GeSi₃O₈ (C2), +1% biaxial strain in the (001) plane, other dimensions held by GGA-PBE → hole mass (harmonic mean over directions) 2.362 m_e, energy relative to the unstrained cell 0.313 meV/atom, mean in-plane stress, positive in tension 0.545 GPa
Rb₄ZnHgCl₈ (Pm), on the lattice of Cs4ZnHgCl8 by r2SCAN+rVV10 (remark: doubtful) → hole mass (harmonic mean over directions) 1.467 m_e
KBBF (KBe₂BO₃F₂) by r²SCAN → hole mass (harmonic mean over directions) 2.525 m_e
YSc₂Al₃N₆ (C2/m), +1% biaxial strain in the (001) plane by r²SCAN → hole mass (harmonic mean over directions) 0.477 m_e
TiSiC₂ (P3m1) by optB88-vdW (remark: doubtful) → hole mass (harmonic mean over directions) 0.704 m_e
WMoS₄, two-dimensional crystal, -1% biaxial strain in its plane by r²SCAN → hole mass (harmonic mean over directions) 0.476 m_e, energy relative to the unstrained cell 3.652 meV/atom, mean in-plane stress, positive in tension -1.916 N/m
NaHSeO₄ (sodium biselenate) (P2₁/c), on the lattice of NaHSO4 by GGA-PBE (remark: doubtful) → hole mass (harmonic mean over directions) 5.952 m_e
Ge₃Si₃N₈ (R3) by GLLB-SC (remark: doubtful) → hole mass (harmonic mean over directions) 1.448 m_e
KAgIn2Te4 (I-4) by GGA-PBE (remark: doubtful) → hole mass (harmonic mean over directions) 0.318 m_e
AuScF₄ (R3̄m) by revPBE (remark: doubtful) → hole mass (harmonic mean over directions) 5.136 m_e
ScBN2 (Pna21) by GGA-PBE → hole mass (harmonic mean over directions) 1.055 m_e
HfZr₂O₆ (C2), +2.4% uniaxial strain along [100] by GGA-PBE (remark: doubtful) → hole mass (harmonic mean over directions) 2.184 m_e
PbAl2ZrO6 (P4/mmm) by r²SCAN (remark: doubtful) → hole mass (harmonic mean over directions) 0.480 m_e
PbSrTi₂O₆ (P4mm) by GGA-PBE (remark: doubtful) → hole mass (harmonic mean over directions) 1.553 m_e
corundum-type dirhodium trioxide, +1.6% biaxial strain in the (0001) plane by GGA-PBEsol → hole mass (harmonic mean over directions) 1.918 m_e
SnTeO₄ (Cmmm) by r²SCAN → hole mass (harmonic mean over directions) 0.630 m_e